Simulation summary

| Compound | Space group | Functional | Remark | Highest zone-center phonon [cm-1] |
|---|---|---|---|---|
| RbAgSiH<sub>6</sub> | P312 | DFT-PBEsol | without LO-TO splitting | 1677 |
| La<sub>6</sub>BiSe<sub>8</sub> | Fm-3m | PET-OMat-S (machine-learned potential) | without LO-TO splitting | 179 |
| NaCuBrI | P3m1 | PET-OMat-S (machine-learned potential) | without LO-TO splitting | 178 |
| Ta3SnC | Cmcm | MACE-MPA-0 (machine-learned potential) | without LO-TO splitting | 484 |
| Ni<sub>8</sub>GaGe<sub>2</sub> | Immm | DFT-PBEsol | without LO-TO splitting | 299 |
| K<sub>2</sub>TiBr<sub>4</sub>I<sub>2</sub> | C2/m | DFT-PBEsol | without LO-TO splitting | 257 |
| V2Al | Cmcm | HSEsol | without LO-TO splitting | 400 |
| PtRuNi2Al4 | Amm2 | MACE-MPA-0 (machine-learned potential) | without LO-TO splitting | 382 |